MgZn2S3 (R3m), (11-20) surface, 7.7 Å film | DFT-PBEsol | mean distance to the nearest neighbour 2.291 Å | distance between the film's outermost nuclei 6.294 Å | shortest distance between two atoms 2.236 Å
Ru3Ga (P63/mmc, hexagonal), neutral V_{Ga} defect, 24-atom simulation cell | DFT-PBEsol | density of states within about 0.4 eV of the Fermi level 1.281 states/eV per atom
dhcp K (P63/mmc, hexagonal), (10-10) slab, 4.1-Å-thick slab | DFT-PBE | mean distance to the nearest neighbour 4.579 Å | distance between the film's outermost nuclei 1.796 Å | shortest distance between two atoms 4.579 Å
HfMoSi (Pnma, orthorhombic) | DFT-PBE | density of states within about 0.4 eV of the Fermi level 0.434 states/eV per atom